DFT results

AsGa in F-43m, no. 216, substitutional Ti on the Ga site at the (111) extrinsic stacking fault, charge state +1, relative to its bulk site on the lower-energy side of the polar fault | PBEsol on rescaled r²SCAN geometries (VASP) (remark: not checked against measurements; uncertain by about 0.005 eV from the potential step across the fault) | site energy (1.2 Å from the fault's middle towards the anion face, in cubic stacking) -0.061 eV | site energy (2.0 Å from the fault's middle towards the cation face, in hexagonal stacking) -0.073 eV | site energy (4.5 Å from the fault's middle towards the anion face, in hexagonal stacking) -0.081 eV
the reaction NbCp(CO)* → Nb(Cp)* + CO* on Si-terminated NbSi2(10-12) | optB88-vdW//rev-vdW-DF2 (remark: this method puts whole depositions too far uphill; the surface itself rearranges) | reaction energy (each species adsorbed separately) -0.08 eV
In-Ga-Zn oxide (amorphous, 1:3:2 metal atomic ratio), O atom (neighbours Ga at 1.88 Å (which has 3 O), Ga at 1.88 Å (4 O), Zn at 1.96 Å (4 O); 2.75 Å from the defect) at an O vacancy (charge +1; the missing O was bonded to 3 In and 1 Ga; nearest metals Ga at 1.8 Å, In at 2.4 Å, In at 2.5 Å, In at 2.6 Å and Zn at 3.0 Å) | LAK on r²SCAN geometries (remark: a learned potential made the glass; this form is never the stable one in HSE06) | net s spin on the atom (in its PAW sphere) 0.008 electrons | net p spin on the atom (in its PAW sphere) 0.050 electrons
cyclo[CH(CH2CH3)CH2CH2CH2CH2] adsorbed on Rh(211) | r²SCAN+rVV10//rev-vdW-DF2 (remark: the same calculation in rev-vdW-DF2 missed its lab check; the slab's lower magnetic state isn't used) | adsorption energy (negative if bound) -1.22 eV | formation energy (against CH4(g) and H2(g)) 4.05 eV
free-standing ZrO2 slab (parent phase: monoclinic P21/c, orientation: (111), cation layers: 5), surface loading of 3 H2O for every 49 Å² of each face | r²SCAN+rVV10 (remark: not checked against measurements) | energy relative to the bulk monoclinic (P21/c) phase and free H2O at 0 K 34.6 meV per cation
the gas-phase ion-pair formation e⁻ + AlH3(thf) → AlH2(thf)⁺ + H⁻ + e⁻, thf: tetrahydrofuran | ωB97M-V//ωB97X-D3(BJ) (remark: not checked against measurements) | thermochemical threshold energy at 0 K 7.90 eV
gaseous CrOF⁺, triplet, cation of: fluorooxochromium | ωB97X-D3(BJ) | zero-point energy 0.138 eV
first transition state in the aqueous oxidation of the Si-C bond of SiF3-CH3 (a cluster model of a low-k organosilicate) by H2O2 with F⁻, 3 further explicit waters, etchant at 1 mol/L, its parts already together, multistep oxidation; at this point: Si-O forms and H transfer | B3LYP-D4/C-PCM | Si-C distance (bond to the leaving group) 1.838 Å | magnitude of the imaginary frequency 127 cm-1 | Si-O distance (forming bond) 2.268 Å | angle between the forming bond and the bond to the leaving group 82 degrees
In-Ga-Zn oxide (amorphous, 5:1:6 metal atomic ratio), Zn atom (bonded to 3 O; to 4 O without the defect; 3.77 Å from the defect) at interstitial H (charge -1; as a hydroxyl; nearest metals Zn at 2.5 Å, In at 2.6 Å, In at 2.6 Å, Ga at 2.7 Å and Zn at 2.9 Å) | r2SCAN meta-GGA (remark: such values missed their lab check; a learned potential made the glass; it may ionize in a larger cell; metals trap two of the electrons, and in HSE06 such forms are almost never as stable as charge +1) | quadrupole coupling C_Q of ⁶⁷Zn 50.3 MHz | field-gradient asymmetry η 0.33
gas-phase dissociation TiCl3(NHMe) → TiCl3 + NHMe | ωB97M-V//ωB97X-D3(BJ) (remark: not checked against measurements; unsure, as CCSD(T) disagrees) | bond dissociation energy at 0 K 3.05 eV
AlN(0001) with 0.75 ML NH2 and 0.25 ML NH3 together capping every top Al atom, O atom (bonded to C and Al; accepting 2 H bonds from N) of intact adsorbed AlMe2(OiPr), 1.00 nm⁻² coverage | HSE06 ΔSCF on r²SCAN+rVV10 geometries (remark: not checked against measurements; the slab has an unscreened polarization field) | core-level O 1s binding-energy shift (relative to O bonded to C and Al in gaseous AlMe2(OiPr)) -1.95 eV
second intermediate for Si-N bond breaking in silicon nitride wet etching (cluster model Si(NHSiH3)2(OH)-NHSiH3, aqueous, H2O attack assisted by H2SO4), 3 further explicit waters, etchant at 1 mol/L, its parts already together, associative path; at this point: adduct | ωB97M-V/SMD//B3LYP-D4 | Si-N Wiberg bond order (bond to the leaving group) 0.45 | intrinsic atomic orbital charge on the central Si 1.76 e | intrinsic atomic orbital charge on the leaving N -0.93 e
near-interface oxygen vacancy at Al2O3/4H-SiC(0001), 3.4 Å into amorphous Al2O3 from interface 1 (Si face, (0001), of 4H-SiC), site bonded to 3 Al | HSE06 hybrid DFT (remark: one site in one model; this method missed its lab check) | isotropic Al-27 hyperfine coupling of the atom with the most spin (charge state +1) 658.6 MHz
gaseous AlMe(tBu), name: (tert-butyl)(methyl)aluminium | binary-encounter-Bethe (BEB) theory on Hartree-Fock orbitals with an ωB97M-V threshold (remark: not checked against measurements) | total electron-impact ionization cross section at 50 eV 16.9 Å² | total electron-impact ionization cross section at 70 eV 17.5 Å² | total electron-impact ionization cross section at 100 eV 16.7 Å² | total electron-impact ionization cross section at 200 eV 12.8 Å² | total electron-impact ionization cross section at 500 eV 7.35 Å² | total electron-impact ionization cross section at 1000 eV 4.41 Å²
α-cristobalite SiO2(101) with 4.9 single Si-OH groups per nm², reaction O-WF5* + AlHMe2 → O-WHF4* + AlMe2F (ligand swap with a co-reactant; following O-H* + WF6 → O-WF5* + HF; the grafted W is bonded to one O of the surface), 1.63 nm² supercell | r²SCAN+rVV10 | length of the new W-H bond in the product 1.70 Å
bare Co(0001), tetrakis(dimethylamido)titanium adsorbed, 0.84 nm² cell | RPBE//r²SCAN+rVV10 (remark: not checked against measurements; crowded by its periodic images) | molecular adsorption energy (negative if bound) 1.43 eV
Si–C bond cleavage by aqueous HF2⁻ in the low-k organosilicate cluster model SiF3-CH3, associative pathway, 6 additional explicit waters, etchant concentration 1 mol/L | r²SCAN-D4/SMD//B3LYP-D4 (remark: this method missed its lab check) | Gibbs energy barrier at 25 °C (largest rise from the reactants or any minimum reached first) 99.2 kJ/mol | log10 of the Eyring rate per bond in s⁻¹ (25 °C, 1 mol/L of etchant) -4.6
C in Fd-3m, Mg on C's site, charge -2, no free-carrier scattering, 1e20 defects/cm³ | r²SCAN + T-matrix and Boltzmann transport (remark: this method missed its lab check on dopants that give free carriers) | lattice thermal conductivity at 200 K 1290 W/(m K) | lattice thermal conductivity at 400 K 509 W/(m K) | lattice thermal conductivity at 600 K 416 W/(m K)
2H-S2W in P6_3/mmc, no. 194, Sn_S | r²SCAN+rVV10 with HSE06 band edges | lowest stable charge -2 e
the aqueous cleavage of the In-O bond of In(OH)2(H2O)-OZn(OH)(H2O)2 (a cluster model of an oxide of In, Ga, Zn or Sn, such as IGZO or ITO) by HCl, 3 further explicit waters, etchant at 1 mol/L, its parts already together, a path on which the metal first binds the new group | PBE0-D3(BJ)/SMD//B3LYP-D4 (remark: this method missed its lab check; includes the metal's uptake of water; the metal may hold too few waters; forms with a further bridge, which can be much lower, were left out) | Gibbs energy of the product complex relative to the separated reactants (25 °C) -62.8 kJ/mol
initially bare Si0.5Ge0.5(100), with buckled dimers (p(2×2)), after adsorbing 1.6 HF per nm², 1.23 nm² cell | r²SCAN+rVV10 (remark: one random arrangement of the alloy; this method missed its lab check on level shifts) | shift of the vacuum level from the unmodified surface (against the potential deep in the slab) 0.34 eV
OZn in P6_3mc, no. 186, IDB* configuration of the (10-10) inversion domain boundary, εxx = εyy = −2% with x and y in the plane, one per 32 Å in a periodic cell | TASK on r²SCAN geometries (remark: not checked against measurements; a shift away from the gap comes only from the repetition) | theoretical band gap narrowing 0.014 eV | valence band edge relative to the perfect crystal's 0.025 eV | conduction band edge relative to the perfect crystal's 0.011 eV
isolated neutral Ge–Ir diatomic system, lowest state found, E(AB) − E(A) − E(B) | scalar-relativistic r²SCAN (remark: not checked against measurements) | interaction energy (0.35 Å apart) 8489.5 eV | interaction energy (0.4 Å apart) 5791.3 eV | interaction energy (0.45 Å apart) 4082.3 eV | interaction energy (0.5 Å apart) 2929.0 eV | interaction energy (0.6 Å apart) 1530.3 eV | interaction energy (0.7 Å apart) 843.5 eV
Pt-alloyed Ru(0001), with a top-layer Pt fraction of 0.25 | RPBE (remark: the added element's arrangement is assumed) | work function 4.94 eV
dissociative electron attachment to gas-phase ZrCl4(AsH3) yielding Cl⁻ and ZrCl3(AsH3) | PBE0-D3(BJ)//ωB97X-D3(BJ) (remark: not checked against measurements) | thermochemical threshold energy at 0 K 1.17 eV
HNEtMe adsorbed on hydroxylated monoclinic HfO2(-111), with 2.3 terminal OH and 2.3 bridging OH per nm², not dissociated, surface concentration 0.76E14 cm-2 | ωB97M-V//r²SCAN+rVV10 (remark: not checked against measurements) | adsorption energy (negative if bound) -1.61 eV
(30-31)[1-210] symmetric tilt grain boundary in AlB2-type TiB2 | r2SCAN meta-GGA | radius of the largest interstitial hole, to the nearest nucleus 1.74 Å
a single Au adatom on bare Ge(100), with buckled dimers (p(2×2)), unreacted with the surface | HSE06+D3(BJ)//r²SCAN+rVV10 (remark: the same calculation in r2SCAN+rVV10 missed its lab check; may include a change of the surface itself) | binding energy against the free atom (positive if bound) 2.79 eV
ZrO2 (polar orthorhombic Pca2₁) doped with In on 12.5% of the cation sublattice and charge-balanced by vacancies on 3.12% of O sites, zero pressure, one Zr28In4O62 SQS | r²SCAN+rVV10 | mean Bader charge of In 2.00 e | mean Bader charge of Zr 2.68 e | mean Bader charge of O -1.34 e
AsGeSe in Pnna, no. 52, S_Se | r²SCAN+rVV10 with HSE06 band edges (remark: a further charge may be stable) | only stable charge 0.00 e
IrO(acac)(ads) → IrO(ads) + acac(ads) on Ir(211), acac: acetylacetonate | harmonic transition-state theory on r²SCAN+rVV10//rev-vdW-DF2 (remark: the same calculation in rev-vdW-DF2 missed its lab check on barriers; the barrier may be too low, as DFT didn't follow the whole path) | log10 of the forward rate constant in s⁻¹ (200 °C) 6.5 | log10 of the forward rate constant in s⁻¹ (300 °C) 7.6 | log10 of the forward rate constant in s⁻¹ (400 °C) 8.3 | log10 of the backward rate constant in s⁻¹ (300 °C, per site at unit coverages) 1.6
CH2C(O)CHNCH/Cu(111) adsorption system | r²SCAN+rVV10//rev-vdW-DF2 (remark: the same calculation in rev-vdW-DF2 missed its lab check) | formation energy (against CH4(g), NH3(g), H2O(g) and H2(g)) 7.20 eV